Relaxed structures from a DFT study of interstitial O near the interface of amorphous Al2O3 on bixbyite In2O3(001)

They can include metastable forms and reference structures, such as a clean host or a free molecule. Learned potentials proposed many of the starting structures, and made any amorphous part.

A periodic cell (Al44In48O139, charge -1, net moment 1 μB), relaxed in r2SCAN:
231
Lattice="10.1571 0 0 0 10.1571 0 0 0 26.5713" pbc="T T T"
O 1.334 1.294 0.172
O 6.446 4.001 0.167
O 1.996 4.528 0.305
O 3.598 9.485 0.613
In 2.581 7.701 1.014
In 0.085 4.979 1.06
In 7.539 7.796 1.09
In 0.2 9.907 1.1
In 5.353 0.554 1.227
In 2.679 2.676 1.183
In 7.889 2.752 1.163
In 5.321 5.406 1.26
O 9.264 1.282 2.179
O 4.167 3.99 2.213
O 1.153 6.429 2.166
O 6.294 9.093 2.192
O 3.975 6.748 2.362
O 8.755 4.181 2.508
O 6.769 6.347 2.517
O 9.034 8.67 2.458
O 1.635 9.153 2.487
O 3.679 1.315 2.561
O 6.496 1.739 2.652
O 1.366 3.6 2.677
In 2.629 5.195 3.301
In 7.809 0.126 3.351
In 4.897 2.663 3.749
In 9.971 2.681 3.7
In 5.494 7.746 3.668
In 0.428 7.771 3.666
In 2.651 0.144 3.984
In 7.766 5.235 4.057
O 6.423 3.677 4.833
O 9.079 6.812 4.824
O 3.988 8.712 4.769
O 8.726 1.262 4.917
O 1.336 1.692 4.852
O 3.64 4.128 4.917
O 1.706 6.338 4.88
O 6.774 9.187 4.887
O 4.082 1.327 5.298
O 9.184 4.032 5.278
O 6.298 6.435 5.25
O 1.234 9.099 5.252
In 0.14 0.489 6.237
In 2.673 2.694 6.226
In 7.758 2.69 6.234
In 5.201 4.887 6.235
In 0.145 5.58 6.221
In 2.654 7.761 6.209
In 7.731 7.776 6.223
In 5.21 9.957 6.212
O 6.319 1.355 7.197
O 1.252 4.04 7.213
O 4.083 6.429 7.204
O 9.165 9.113 7.197
O 1.704 1.278 7.6
O 6.78 4.119 7.568
O 8.716 6.355 7.564
O 6.393 8.746 7.647
O 3.624 9.191 7.555
O 9.098 1.724 7.668
O 4.007 3.655 7.685
O 1.323 6.806 7.66
In 7.738 0.161 8.409
In 2.668 5.235 8.433
In 0.487 2.697 8.766
In 5.557 2.697 8.777
In 4.844 7.785 8.752
In 9.935 7.779 8.762
In 2.666 0.157 9.107
In 7.755 5.241 9.093
O 6.401 6.82 9.842
O 4.003 1.726 9.934
O 9.104 3.663 9.873
O 1.314 8.752 9.894
O 8.708 9.21 9.948
O 6.778 1.274 9.954
O 1.703 4.123 9.991
O 3.618 6.375 9.97
O 6.356 4.059 10.311
O 9.18 6.433 10.339
O 4.076 9.146 10.327
O 1.24 1.358 10.368
In 5.182 0.528 11.329
In 2.667 2.675 11.346
In 7.773 2.706 11.278
In 0.127 4.875 11.3
In 5.237 5.604 11.279
In 2.669 7.816 11.301
In 7.715 7.79 11.28
In 0.107 9.99 11.307
O 4.128 4.03 12.164
O 6.271 9.13 12.238
O 1.221 6.426 12.338
O 9.166 1.367 12.375
O 6.412 1.813 12.639
O 8.74 4.115 12.638
O 6.79 6.365 12.607
O 4.018 6.872 12.685
O 9.085 8.763 12.65
O 1.673 9.185 12.664
O 3.614 1.299 12.844
O 1.345 3.645 12.751
In 7.663 0.127 13.432
In 2.721 5.266 13.373
In 0.396 7.736 13.804
In 4.912 2.737 13.856
In 9.979 2.725 13.915
In 5.507 7.743 13.932
In 7.862 5.311 14.146
In 2.559 0.06 14.282
O 3.8 4.239 14.802
O 8.912 6.981 14.872
O 6.975 8.957 14.889
O 4.153 9.033 14.999
O 1.059 1.413 15.072
O 6.708 3.573 15.076
O 8.676 1.126 15.194
O 5.795 1.234 15.194
O 2.136 6.297 15.232
O 9.332 4.165 15.328
O 6.093 6.144 15.253
O 1.103 8.908 15.441
Al 7.245 2.002 15.77
Al 8.002 8.075 15.953
Al 4.777 0.129 16.086
Al 10.136 0.177 16.089
O 3.341 1.161 16.252
Al 6.04 4.743 16.263
Al 3.056 4.932 16.273
O 1.596 3.875 16.395
Al 1.915 2.095 16.714
Al 0.051 4.777 16.712
Al 1.684 7.308 16.663
O 9.14 9.065 16.921
O 4.633 4.097 17.105
O 0.121 6.508 17.187
O 7.482 4.872 17.381
O 7.077 7.592 17.358
O 0.629 1.086 17.52
O 7.297 2.064 17.528
O 2.86 6.123 17.624
O 5.591 9.881 17.567
O 1.476 8.506 18.015
O 9.772 3.934 18.302
O 2.452 2.786 18.443
Al 8.012 3.455 18.404
Al 7.606 6.31 18.406
Al 9.878 8.134 18.359
Al 4.174 3.199 18.542
Al 5.865 8.289 18.575
Al 6.518 0.81 18.696
O 4.149 7.998 18.962
Al 0.767 0.711 19.26
O 5.009 1.803 19.323
Al 1.105 3.596 19.341
Al 3.358 6.215 19.393
O 6.215 6.594 19.387
O 8.919 6.949 19.445
Al 2.611 8.72 19.353
O 4.291 4.555 19.648
O 6.832 9.41 19.588
O 9.755 9.538 19.594
O 2.467 0.28 19.731
O 6.942 3.927 19.695
O 7.742 1.465 19.979
O 0.321 2.2 20.154
O 1.885 4.891 20.228
O 2.107 7.326 20.287
Al 5.951 5.331 20.597
Al 8.256 9.842 20.647
Al 3.963 1.012 20.745
Al 6.536 2.588 20.88
O 4.303 6.272 21.189
Al 8.596 6.788 21.26
Al 3.718 4.218 21.414
O 3.126 2.462 21.503
Al 9.314 2.285 21.567
Al 1.688 6.163 21.637
O 5.599 1.229 21.651
O 7.333 5.679 21.712
O 3.741 9.502 21.72
O 5.477 3.946 21.771
O 7.932 8.381 21.782
O 9.205 0.553 21.985
O 10.08 6.119 22.002
O 7.794 2.956 22.08
Al 4.015 7.731 22.186
O 0.19 3.401 22.497
O 2.527 4.661 22.669
O 2.429 7.339 22.849
Al 1.863 2.862 22.852
O 1.508 0.984 22.96
Al 6.971 4.247 23.083
Al 2.955 0.027 23.163
Al 6.971 8.335 23.337
Al 0.004 0.118 23.41
Al 5.835 1.228 23.39
Al 10.005 4.96 23.414
O 5.265 7.753 23.442
O 7.011 10.087 23.889
O 4.204 0.95 23.961
O 0.184 8.623 23.962
O 6.214 2.757 24.143
O 8.461 4.704 24.143
O 6.159 5.422 24.144
O 7.991 7.421 24.422
Al 1.814 7.705 24.547
O 1.644 3.17 24.626
O 0.905 5.874 24.557
O 2.707 9.291 24.615
O 9.482 1.108 24.755
Al 4.864 6.348 24.896
Al 2.366 4.87 25.191
Al 7.528 5.838 25.239
O 4.147 4.543 25.291
Al 7.923 0.389 25.384
O 3.173 6.772 25.446
Al 9.484 7.824 25.402
Al 3.852 0.133 25.593
Al 0.417 2.303 25.614
Al 5.301 3.216 25.589
O 5.435 9.51 25.917
O 6.056 6.685 26.292
O 0.918 8.069 26.292
O 8.642 9.191 26.308
O 4.262 1.906 26.381
O 7.061 1.302 26.535
O 9.517 3.356 26.506
O 8.806 6.387 26.531

A periodic cell (Al44In48O139), relaxed in r2SCAN:
231
Lattice="10.1571 0 0 0 10.1571 0 0 0 26.5713" pbc="T T T"
O 1.606 1.186 -0.002
O 6.949 1.228 0.007
O 9.612 3.252 -0.002
O 6.532 4.121 0.016
O 8.762 6.316 0.051
O 1.984 4.515 0.279
O 3.87 9.474 0.373
In 2.646 7.778 0.962
In 7.894 2.718 1.123
In 0.096 4.978 1.087
In 0.184 9.834 1.056
In 7.599 7.771 1.17
In 5.29 0.578 1.266
In 2.68 2.778 1.265
In 5.347 5.444 1.294
O 9.317 1.255 2.103
O 4.215 4.026 2.227
O 1.198 6.447 2.156
O 6.297 9.104 2.156
O 3.995 6.799 2.35
O 1.699 9.182 2.42
O 8.731 4.145 2.491
O 6.784 6.349 2.545
O 9.062 8.678 2.493
O 3.659 1.343 2.567
O 6.501 1.763 2.646
O 1.364 3.654 2.7
In 7.819 0.141 3.337
In 2.656 5.258 3.328
In 9.97 2.683 3.694
In 0.473 7.776 3.662
In 5.508 7.773 3.688
In 4.915 2.68 3.783
In 2.651 0.159 3.999
In 7.788 5.234 4.077
O 1.342 1.712 4.84
O 6.438 3.692 4.843
O 9.1 6.819 4.811
O 3.992 8.734 4.769
O 8.737 1.281 4.881
O 3.653 4.148 4.91
O 1.724 6.367 4.892
O 6.783 9.204 4.868
O 1.242 9.119 5.222
O 4.089 1.343 5.294
O 9.204 4.04 5.27
O 6.312 6.45 5.25
In 0.148 0.504 6.234
In 2.678 2.714 6.233
In 7.772 2.705 6.243
In 0.153 5.595 6.231
In 2.663 7.786 6.228
In 7.749 7.79 6.22
In 5.221 9.975 6.221
In 5.215 4.909 6.253
O 6.332 1.371 7.189
O 1.262 4.056 7.211
O 4.091 6.448 7.204
O 9.178 9.126 7.183
O 1.712 1.288 7.589
O 6.794 4.133 7.568
O 8.725 6.367 7.559
O 6.404 8.759 7.634
O 3.635 9.213 7.551
O 9.111 1.734 7.652
O 4.019 3.671 7.679
O 1.331 6.824 7.659
In 7.748 0.172 8.411
In 2.677 5.249 8.442
In 0.496 2.709 8.771
In 5.566 2.71 8.784
In 4.857 7.799 8.759
In 9.942 7.791 8.769
In 2.672 0.171 9.111
In 7.767 5.253 9.099
O 6.412 6.83 9.836
O 6.786 1.286 9.948
O 4.01 1.737 9.931
O 9.113 3.671 9.87
O 1.323 8.765 9.89
O 8.716 9.22 9.941
O 1.711 4.132 9.989
O 3.628 6.388 9.968
O 6.366 4.068 10.31
O 9.19 6.442 10.338
O 4.082 9.155 10.32
O 1.247 1.369 10.361
In 5.189 0.533 11.327
In 7.782 2.716 11.282
In 0.138 4.885 11.306
In 5.246 5.611 11.281
In 2.674 7.825 11.303
In 7.719 7.798 11.283
In 0.116 10.003 11.309
In 2.676 2.683 11.351
O 4.138 4.033 12.164
O 6.275 9.135 12.232
O 1.23 6.433 12.344
O 9.174 1.377 12.376
O 6.419 1.812 12.638
O 8.751 4.122 12.636
O 6.797 6.369 12.605
O 9.088 8.777 12.644
O 4.027 6.881 12.679
O 1.679 9.195 12.661
O 3.623 1.299 12.846
O 1.359 3.654 12.758
In 7.666 0.138 13.429
In 2.742 5.27 13.376
In 0.388 7.745 13.797
In 4.924 2.726 13.859
In 9.987 2.733 13.918
In 5.503 7.75 13.933
In 7.868 5.313 14.146
In 2.57 0.059 14.288
O 3.86 4.262 14.807
O 8.895 6.998 14.86
O 6.957 8.979 14.882
O 4.154 9.03 15.032
O 1.064 1.413 15.07
O 6.723 3.56 15.07
O 8.677 1.131 15.2
O 5.794 1.24 15.227
O 2.193 6.295 15.223
O 9.345 4.178 15.329
O 6.107 6.149 15.251
O 1.114 8.907 15.429
Al 7.25 1.997 15.801
Al 7.975 8.084 15.937
Al 4.777 0.132 16.118
Al 10.135 0.185 16.074
Al 6.003 4.721 16.222
O 3.337 1.158 16.27
Al 3.074 4.931 16.275
O 1.616 3.872 16.39
Al 1.729 7.322 16.629
Al 1.914 2.092 16.721
Al 0.079 4.784 16.702
O 9.134 9.062 16.891
O 4.627 4.078 17.115
O 0.171 6.519 17.125
O 7.025 7.63 17.347
O 7.431 4.857 17.371
O 0.613 1.09 17.518
O 7.312 2.062 17.571
O 2.881 6.13 17.626
O 5.573 9.908 17.625
O 1.497 8.512 17.987
O 9.772 3.957 18.302
Al 7.541 6.314 18.338
Al 9.901 8.126 18.28
Al 8.007 3.482 18.417
O 2.447 2.786 18.457
Al 4.168 3.198 18.559
Al 5.844 8.315 18.614
Al 6.532 0.816 18.755
O 4.135 8.004 19.037
Al 0.732 0.706 19.258
O 8.954 6.865 19.285
O 5.03 1.842 19.392
Al 1.092 3.579 19.35
Al 3.321 6.211 19.399
O 6.219 6.61 19.41
Al 2.579 8.73 19.36
O 6.83 9.403 19.646
O 9.746 9.502 19.571
O 2.44 0.295 19.718
O 4.31 4.569 19.651
O 6.982 3.96 19.757
O 7.727 1.466 20.063
O 0.279 2.196 20.159
O 1.902 4.871 20.239
O 2.06 7.323 20.29
Al 5.922 5.319 20.571
Al 8.273 9.746 20.706
Al 3.89 1.028 20.796
Al 6.465 2.565 20.915
Al 8.763 6.705 21.034
O 4.197 6.24 21.232
Al 3.67 4.263 21.427
Al 9.21 2.242 21.546
O 3.063 2.504 21.504
O 5.472 1.272 21.745
O 7.336 5.837 21.734
Al 1.664 6.125 21.656
O 8.167 8.208 21.71
O 5.455 4.002 21.793
O 3.589 9.551 21.762
O 9.165 0.52 22.011
O 10.059 5.97 21.955
O 7.722 2.97 22.117
Al 3.866 7.771 22.129
O 0.102 3.34 22.536
O 2.471 4.671 22.711
O 5.62 8.082 22.694
Al 1.796 2.845 22.83
O 2.276 7.366 22.834
Al 7.15 7.236 22.949
O 1.444 0.985 22.982
Al 2.883 0.015 23.244
Al 6.84 4.146 23.16
Al 10.102 0.077 23.437
Al 9.884 4.893 23.434
Al 5.719 1.173 23.495
O 4.657 7.85 23.825
O 6.928 0.074 24.019
O 6.131 5.676 23.972
O 0.082 8.574 23.99
O 4.067 0.941 24.15
O 6.034 2.815 24.149
O 8.332 4.592 24.2
O 8.036 7.211 24.439
Al 1.701 7.719 24.534
O 1.665 3.151 24.618
O 0.784 5.831 24.575
O 2.442 9.362 24.7
O 9.508 1.046 24.854
Al 4.758 6.342 24.959
Al 2.302 4.873 25.149
O 4.14 4.61 25.28
Al 7.882 0.367 25.388
Al 7.453 5.713 25.378
Al 9.416 7.765 25.411
O 3.041 6.779 25.482
Al 0.48 2.247 25.594
Al 5.232 3.25 25.627
Al 3.223 0.465 25.768
O 5.986 6.705 26.3
O 8.556 9.129 26.321
O 0.831 8.07 26.363
O 4.22 2.019 26.476

A periodic cell (Al44In48O139), relaxed in r2SCAN:
231
Lattice="10.1571 0 0 0 10.1571 0 0 0 26.5713" pbc="T T T"
O 9.6 3.256 0.011
O 6.442 4.021 0.159
O 1.942 4.48 0.322
O 3.885 9.48 0.383
In 2.676 7.783 0.974
In 7.869 2.73 1.139
In 0.067 4.986 1.107
In 0.226 9.864 1.089
In 7.598 7.788 1.152
In 5.305 0.591 1.262
In 2.712 2.776 1.29
In 5.356 5.45 1.285
O 9.319 1.268 2.109
O 6.312 9.115 2.15
O 1.195 6.45 2.153
O 4.201 4.048 2.256
O 4.007 6.804 2.358
O 1.722 9.184 2.436
O 8.735 4.158 2.502
O 6.799 6.364 2.539
O 9.076 8.682 2.486
O 3.677 1.338 2.579
O 6.511 1.756 2.645
O 1.373 3.643 2.727
In 7.831 0.138 3.34
In 2.657 5.256 3.335
In 9.974 2.686 3.706
In 0.478 7.776 3.665
In 5.518 7.776 3.684
In 4.921 2.688 3.787
In 2.665 0.161 4.017
In 7.787 5.242 4.08
O 6.445 3.692 4.842
O 9.104 6.822 4.814
O 4.002 8.733 4.775
O 8.742 1.28 4.886
O 1.347 1.705 4.85
O 3.657 4.149 4.928
O 1.727 6.367 4.893
O 6.79 9.203 4.867
O 1.248 9.115 5.228
O 4.098 1.345 5.301
O 9.203 4.042 5.276
O 6.314 6.45 5.251
In 0.152 0.501 6.239
In 2.682 2.713 6.24
In 7.775 2.704 6.246
In 0.156 5.595 6.234
In 2.669 7.783 6.231
In 7.752 7.789 6.222
In 5.227 9.973 6.223
In 5.218 4.909 6.256
O 6.337 1.369 7.191
O 1.263 4.054 7.213
O 4.095 6.447 7.208
O 9.181 9.124 7.187
O 1.715 1.286 7.594
O 6.794 4.131 7.567
O 8.726 6.366 7.56
O 6.407 8.757 7.636
O 3.638 9.212 7.554
O 9.113 1.731 7.654
O 4.02 3.67 7.688
O 1.334 6.822 7.661
In 7.751 0.17 8.413
In 2.678 5.247 8.444
In 0.497 2.706 8.772
In 5.565 2.706 8.784
In 4.86 7.799 8.761
In 9.944 7.788 8.77
In 2.673 0.168 9.114
In 7.765 5.252 9.099
O 6.412 6.829 9.839
O 6.785 1.282 9.948
O 4.01 1.733 9.932
O 9.11 3.667 9.865
O 1.323 8.761 9.892
O 8.717 9.216 9.943
O 1.71 4.128 9.989
O 3.63 6.385 9.969
O 6.363 4.067 10.308
O 9.187 6.439 10.336
O 4.082 9.152 10.324
O 1.245 1.364 10.364
In 5.188 0.532 11.33
In 2.674 2.679 11.349
In 7.779 2.712 11.277
In 0.132 4.879 11.301
In 5.243 5.608 11.28
In 2.675 7.82 11.302
In 7.721 7.795 11.285
In 0.115 9.996 11.311
O 4.135 4.031 12.164
O 6.275 9.132 12.233
O 1.229 6.428 12.33
O 9.169 1.369 12.372
O 6.417 1.814 12.635
O 8.742 4.119 12.628
O 6.793 6.367 12.604
O 9.091 8.769 12.649
O 4.021 6.875 12.684
O 1.677 9.185 12.666
O 3.618 1.298 12.844
O 1.35 3.647 12.75
In 7.663 0.131 13.43
In 2.728 5.266 13.369
In 0.399 7.731 13.799
In 4.918 2.733 13.856
In 9.981 2.723 13.906
In 5.507 7.744 13.931
In 7.854 5.306 14.142
In 2.567 0.054 14.282
O 3.814 4.245 14.804
O 8.908 6.979 14.857
O 6.973 8.96 14.883
O 4.154 9.029 15.008
O 1.064 1.406 15.064
O 6.703 3.564 15.078
O 8.678 1.127 15.195
O 5.798 1.228 15.195
O 6.088 6.14 15.248
O 2.12 6.28 15.22
O 9.323 4.16 15.311
O 1.111 8.896 15.449
Al 7.245 1.996 15.781
Al 8.004 8.073 15.936
Al 4.782 0.125 16.092
Al 10.134 0.178 16.078
Al 6.009 4.732 16.249
O 3.346 1.159 16.266
Al 3.049 4.921 16.269
O 1.587 3.869 16.396
Al 1.672 7.297 16.642
Al 1.911 2.088 16.703
Al 0.038 4.775 16.687
O 9.138 9.067 16.907
O 4.618 4.071 17.113
O 0.106 6.502 17.166
O 7.08 7.596 17.345
O 7.446 4.864 17.375
O 0.631 1.077 17.512
O 7.294 2.05 17.547
O 2.866 6.128 17.606
O 5.594 9.888 17.579
O 1.47 8.453 18.035
O 9.735 3.928 18.268
Al 9.862 8.146 18.338
O 2.428 2.771 18.444
Al 7.981 3.465 18.4
Al 7.604 6.307 18.378
Al 4.157 3.154 18.54
Al 5.883 8.291 18.569
Al 6.522 0.804 18.715
O 4.169 7.997 18.943
Al 0.784 0.744 19.257
Al 1.07 3.622 19.288
Al 2.642 8.745 19.297
O 5.017 1.788 19.371
Al 3.344 6.168 19.372
O 6.225 6.584 19.38
O 8.921 6.946 19.422
O 4.242 4.502 19.648
O 6.869 9.399 19.586
O 9.78 9.559 19.571
O 2.482 0.291 19.709
O 6.928 3.909 19.718
O 7.738 1.456 20.034
O 1.766 5.022 20.081
O 0.316 2.235 20.154
O 2.267 7.418 20.416
Al 5.952 5.329 20.593
Al 8.308 9.864 20.623
Al 3.943 1.014 20.776
Al 6.512 2.567 20.924
O 4.284 6.211 21.153
Al 8.569 6.769 21.218
Al 3.755 4.233 21.431
O 3.125 2.487 21.501
Al 9.286 2.298 21.562
Al 1.573 6.097 21.597
O 5.553 1.226 21.743
O 7.294 5.71 21.73
O 3.682 9.521 21.745
O 5.481 3.949 21.793
O 8.067 8.405 21.75
Al 3.645 7.7 21.93
O 9.262 0.569 21.991
O 9.997 6.051 21.99
O 7.776 2.97 22.109
O 0.155 3.381 22.542
O 2.453 4.675 22.561
Al 1.85 2.874 22.816
O 2.188 7.306 22.838
O 1.572 1.005 22.988
Al 6.926 4.255 23.103
Al 3.017 0.013 23.238
Al 7.268 8.501 23.328
Al 0.064 0.145 23.419
Al 9.931 4.943 23.438
Al 5.804 1.188 23.49
O 4.619 7.499 23.468
O 5.543 8.596 23.643
O 7.2 0.072 23.921
O 0.109 8.649 24.003
O 4.174 0.944 24.166
O 6.16 2.772 24.166
O 8.402 4.687 24.195
O 6.115 5.464 24.151
O 8.033 7.406 24.433
Al 1.749 7.717 24.544
O 1.698 3.207 24.603
O 0.816 5.86 24.605
O 2.547 9.339 24.669
O 9.596 1.128 24.818
Al 4.753 6.295 24.918
Al 2.297 4.903 25.237
Al 7.473 5.87 25.24
O 4.086 4.568 25.282
Al 8.037 0.463 25.423
Al 9.476 7.817 25.442
O 3.052 6.755 25.531
Al 0.537 2.317 25.615
Al 5.26 3.261 25.591
Al 3.263 0.474 25.772
O 5.99 6.742 26.285
O 8.631 9.202 26.337
O 0.886 8.112 26.36
O 6.964 1.214 26.531
O 4.234 2.013 26.471
O 1.634 1.2 26.56
O 8.774 6.381 26.567

A periodic cell (Al44In48O139), relaxed in r2SCAN:
231
Lattice="10.1571 0 0 0 10.1571 0 0 0 26.5713" pbc="T T T"
O 1.545 1.186 0.013
O 6.321 4.002 0.15
O 1.871 4.449 0.346
O 3.824 9.484 0.419
In 2.617 7.794 1.032
In 7.793 2.743 1.104
In 10.141 5.005 1.062
In 0.15 9.873 1.097
In 5.263 5.473 1.23
In 7.546 7.791 1.166
In 5.252 0.597 1.26
In 2.635 2.755 1.311
O 9.244 1.283 2.1
O 4.136 4.056 2.241
O 1.121 6.442 2.153
O 6.256 9.117 2.151
O 3.949 6.803 2.385
O 1.654 9.193 2.449
O 8.678 4.17 2.469
O 6.724 6.356 2.508
O 9.018 8.688 2.495
O 3.631 1.338 2.583
O 6.456 1.765 2.63
O 1.32 3.633 2.748
In 7.771 0.15 3.341
In 2.596 5.246 3.334
In 9.915 2.685 3.699
In 0.424 7.778 3.673
In 5.468 7.772 3.686
In 4.873 2.705 3.775
In 2.621 0.165 4.027
In 7.736 5.244 4.057
O 6.405 3.693 4.836
O 9.054 6.818 4.809
O 3.96 8.739 4.777
O 8.696 1.282 4.885
O 1.301 1.707 4.853
O 3.617 4.154 4.927
O 1.682 6.372 4.892
O 6.746 9.203 4.866
O 6.277 6.451 5.241
O 1.207 9.115 5.235
O 4.063 1.352 5.298
O 9.157 4.048 5.261
In 0.117 0.507 6.241
In 2.647 2.716 6.238
In 7.74 2.711 6.245
In 0.118 5.592 6.23
In 2.634 7.785 6.232
In 7.715 7.79 6.221
In 5.191 9.98 6.224
In 5.184 4.909 6.253
O 6.307 1.373 7.192
O 1.231 4.057 7.213
O 4.067 6.451 7.206
O 9.148 9.127 7.184
O 1.689 1.287 7.597
O 6.768 4.141 7.566
O 8.7 6.372 7.559
O 6.379 8.761 7.635
O 3.611 9.212 7.555
O 9.085 1.74 7.653
O 3.993 3.673 7.687
O 1.306 6.821 7.659
In 7.726 0.173 8.412
In 2.654 5.252 8.444
In 0.479 2.708 8.775
In 5.546 2.716 8.785
In 4.839 7.798 8.763
In 9.925 7.795 8.768
In 2.658 0.172 9.117
In 7.753 5.255 9.101
O 6.401 6.833 9.841
O 6.773 1.29 9.947
O 4 1.736 9.932
O 9.102 3.679 9.868
O 1.312 8.759 9.896
O 8.704 9.223 9.943
O 1.698 4.134 9.991
O 3.615 6.386 9.973
O 6.355 4.071 10.309
O 9.185 6.445 10.34
O 4.071 9.155 10.324
O 1.24 1.372 10.367
In 5.184 0.532 11.327
In 7.775 2.719 11.275
In 0.135 4.892 11.311
In 5.241 5.614 11.288
In 2.671 7.821 11.311
In 7.715 7.799 11.285
In 0.111 10.001 11.307
In 2.676 2.69 11.35
O 4.139 4.035 12.169
O 6.271 9.134 12.235
O 9.168 1.375 12.365
O 1.233 6.431 12.374
O 6.421 1.815 12.634
O 8.746 4.122 12.629
O 6.803 6.37 12.612
O 9.091 8.774 12.646
O 4.031 6.881 12.687
O 1.679 9.198 12.664
O 3.633 1.299 12.839
O 1.362 3.659 12.753
In 7.663 0.134 13.424
In 2.751 5.268 13.399
In 0.396 7.763 13.807
In 4.936 2.725 13.863
In 9.991 2.727 13.896
In 5.518 7.736 13.95
In 7.876 5.313 14.151
In 2.598 0.057 14.275
O 3.848 4.224 14.814
O 8.935 6.98 14.886
O 6.999 8.954 14.877
O 1.096 1.423 15.044
O 4.17 9.027 15.031
O 6.747 3.55 15.081
O 8.707 1.119 15.185
O 5.824 1.211 15.2
O 9.384 4.189 15.297
O 6.096 6.118 15.251
O 2.292 6.31 15.276
O 1.163 8.908 15.445
Al 7.272 1.978 15.777
Al 8.029 8.093 15.951
Al 4.801 0.123 16.114
Al 0.008 0.183 16.064
O 3.38 1.184 16.269
Al 6.045 4.71 16.256
Al 3.139 4.943 16.299
O 1.65 3.916 16.413
Al 1.927 2.107 16.675
Al 0.091 4.797 16.684
Al 1.801 7.336 16.659
O 9.207 9.049 16.902
O 4.656 4.04 17.123
O 0.247 6.517 17.166
O 7.092 7.621 17.341
O 7.486 4.865 17.363
O 0.634 1.102 17.476
O 7.324 2.032 17.538
O 5.601 9.851 17.6
O 3.03 6.186 17.677
O 1.618 8.467 18.059
O 9.754 3.924 18.243
Al 7.623 6.322 18.349
Al 9.973 8.127 18.321
O 2.412 2.726 18.421
Al 8.001 3.454 18.391
Al 4.16 3.049 18.503
Al 6.569 0.79 18.719
Al 5.94 8.322 18.659
Al 0.828 0.769 19.214
Al 1.06 3.579 19.27
O 6.208 6.569 19.314
O 5.041 1.728 19.35
O 8.978 6.918 19.362
Al 3.191 5.925 19.454
Al 2.656 8.753 19.472
O 7.048 9.405 19.533
O 9.89 9.553 19.535
O 4.373 8.375 19.562
O 2.476 0.334 19.7
O 6.909 3.886 19.68
O 4.165 4.335 19.654
O 7.793 1.484 20.031
O 1.727 4.961 20.093
O 0.313 2.226 20.151
O 2.215 7.327 20.424
Al 5.991 5.315 20.548
Al 8.441 9.847 20.591
Al 3.923 0.982 20.787
Al 6.524 2.55 20.908
O 4.296 6.12 21.019
Al 8.7 6.749 21.171
Al 9.261 2.306 21.547
Al 3.792 4.153 21.452
Al 4.371 7.891 21.521
O 3.12 2.448 21.558
O 7.401 5.677 21.621
O 5.539 1.237 21.718
Al 1.694 6.086 21.668
O 8.415 8.403 21.704
O 3.552 9.566 21.731
O 5.516 3.95 21.767
O 9.263 0.593 22.001
O 10.11 6.077 22.035
O 7.758 2.963 22.128
O 5.835 8.24 22.271
O 0.13 3.386 22.552
O 2.49 4.654 22.568
Al 1.823 2.843 22.83
O 1.543 0.979 23.054
Al 6.878 4.287 23.056
O 2.299 7.258 23.086
Al 7.259 8.509 23.072
O 3.781 7.264 23.252
Al 2.959 10.071 23.266
Al 0.029 0.121 23.429
Al 9.874 4.945 23.44
Al 5.757 1.19 23.459
O 7.052 10.146 23.912
O 5.976 5.583 23.983
O 0.092 8.611 24.023
O 6.069 2.791 24.141
O 4.186 0.794 24.18
O 8.294 4.781 24.156
O 7.894 7.523 24.38
O 1.646 3.166 24.619
O 0.754 5.803 24.648
Al 1.653 7.739 24.749
O 9.503 1.093 24.813
Al 4.555 6.269 24.8
O 2.457 9.341 24.753
Al 7.31 5.994 25.131
O 3.994 4.552 25.22
Al 2.205 4.845 25.261
Al 7.923 0.429 25.387
Al 9.338 7.851 25.423
Al 0.455 2.283 25.608
Al 5.166 3.243 25.576
O 2.963 6.748 25.654
Al 3.206 0.469 25.793
O 5.845 6.734 26.185
O 4.133 2.007 26.449
O 0.764 8.088 26.403
O 8.545 9.221 26.352
O 6.876 1.222 26.498
O 9.519 3.266 26.539
O 8.645 6.417 26.502
